Calculated properties

Rh (Fm-3m, cubic), I_i, in equilibrium with HI and H2 at 1 bar each, compound phases excluded; r²SCAN+rVV10 on rescaled r²SCAN geometries (remark: not checked against measurements; the small cell strains the interstitial, raising its energy); log10 of the solubility in I atoms per host atom (100 °C) -120.9; log10 of the solubility in I atoms per host atom (400 °C) -69.2; log10 of the solubility in I atoms per host atom (800 °C) -45.1
W (Im-3m, cubic), I at a vacancy trap site, equilibrium vacancies, 1 bar HI + 1 bar H2, compound formation excluded; RPBE on rescaled r²SCAN geometries (remark: not checked against measurements); log10 of the solubility in I atoms per host atom (100 °C) -76.6; log10 of the solubility in I atoms per host atom (400 °C) -44.8; log10 of the solubility in I atoms per host atom (800 °C) -30.0
Al3Sc (Pm-3m, cubic), I_i, I kicks out one Al and occupies its site, I2 partial pressure of 1 bar, neglecting compound formation; PBEsol on rescaled r²SCAN geometries (remark: not checked against measurements; the small cell strains the interstitial, raising its energy); log10 of the solubility in I atoms per host atom (100 °C) -74.6; log10 of the solubility in I atoms per host atom (400 °C) -43.3; log10 of the solubility in I atoms per host atom (800 °C) -28.7
Cu (Fm-3m, cubic), I_i, I_Cu plus the kicked-out Cu atom, p_HI = p_H2 = 1 bar, competing compounds not considered; r²SCAN+rVV10 on rescaled r²SCAN geometries (remark: not checked against measurements; the small cell strains the interstitial, raising its energy); log10 of the solubility in I atoms per host atom (100 °C) -91.0; log10 of the solubility in I atoms per host atom (400 °C) -52.2; log10 of the solubility in I atoms per host atom (800 °C) -34.1
Ir (Fm-3m, cubic), I at a vacancy trap site, exposed to I2 gas at 1 bar, equilibrium vacancy population, compound formation suppressed; RPBE on rescaled r²SCAN geometries (remark: not checked against measurements); log10 of the solubility in I atoms per host atom (100 °C) -68.5; log10 of the solubility in I atoms per host atom (400 °C) -39.9; log10 of the solubility in I atoms per host atom (800 °C) -26.6
CuAl2 (I4/mcm), interstitial I, under 1 bar each of HI and H2, if no compound forms; r²SCAN+rVV10 on rescaled r²SCAN geometries (remark: not checked against measurements; the small cell strains the interstitial, raising its energy); log10 of the solubility in I atoms per host atom (100 °C) -66.2; log10 of the solubility in I atoms per host atom (400 °C) -38.8; log10 of the solubility in I atoms per host atom (800 °C) -26.0